First-principles data

Formula  Symmetry  System  Theory  Result
Pb2BaF6  Immm, no. 71  -  PBEsol  conduction-band effective mass 0.80 m_0
In6Ir  P4/mmm, no. 123  biaxial ε∥ = -2%, (001) plane  HSE06  N(E) within ~0.2 eV of EF 0.418 states/eV per atom; mean in-plane stress σ∥ (positive = tensile) -2.127 GPa
Fe2CrCSn  P4/mmm, no. 123  -  mBEEF  formation energy from the elements 0.09 eV/atom
NiCoHfSi3  R3m, no. 160  biaxial ε∥ = -1%, (0001) plane  SCAN  calculated band gap 0.00 eV